Crystal; System; Theory; Remark; Shortest bond length O-Ti [Å]; Longest bond length O-Ti [Å]; Bond length O-Hf (to the adsorbate) [Å]
hydroxylated anatase TiO₂(001) surface (4.7 terminal OH/nm²); "surface O atom (bonded to 2 Ti, and to Hf of the adsorbate; 1.0 Å below the adsorbate-free surface's top heavy atom; one of 2 alike) beside intact adsorbed Hf(NMe2)4, adsorbate coverage of 0.78 per nm²"; r2SCAN+rVV10; "the real surface's full reconstruction is left out; at best metastable, as a reacted form is lower"; 1.92; 1.98; 2.22